Calculated properties

wurtzite GaAs (P6_3mc) by r2SCAN+D3(BJ) → energy relative to the zinc blende structure 11.79 meV/atom
AlN (P6_3/mmc) by AM05 (remark: doubtful: it includes the strain energy of another functional's geometry) → energy relative to the zinc blende structure 236.5 meV/atom
greenockite (CdS) by Stillinger-Weber (force field) → energy relative to the zinc blende structure 0.00 meV/atom
ZnTe (P6_422) by AM05 → energy relative to the zinc blende structure 143.3 meV/atom
2H-GaP by LDA → energy relative to the zinc blende structure 8.67 meV/atom
wurtzite AlSb by PBE (remark: doubtful: it includes the strain energy of another functional's geometry) → energy relative to the zinc blende structure 6.62 meV/atom
wurtzite MgTe by PBE+D3(BJ) → energy relative to the zinc blende structure -0.88 meV/atom
ZnSe (P4/nmm) by LDA (VWN) (remark: doubtful: it includes the strain energy of another functional's geometry) → energy relative to the zinc blende structure 178.1 meV/atom
BP (P6_3/mmc) by rSCAN (remark: doubtful: it includes the strain energy of another functional's geometry) → energy relative to the zinc blende structure 388.0 meV/atom
B1 SiC by LDA (remark: doubtful: it includes the strain energy of another functional's geometry) → energy relative to the zinc blende structure 673.2 meV/atom
wurtzite AlP (P6_3mc) by PBE → energy relative to the zinc blende structure 4.09 meV/atom
BAs (Fm-3m) by LDA (remark: doubtful: it includes the strain energy of another functional's geometry) → energy relative to the zinc blende structure 870.6 meV/atom
ZnO (P6_3/mmc) by vdW-DF → energy relative to the zinc blende structure 269.7 meV/atom
B8 AlAs by CHGNet 0.3.0 (machine-learned potential) → energy relative to the zinc blende structure 210.9 meV/atom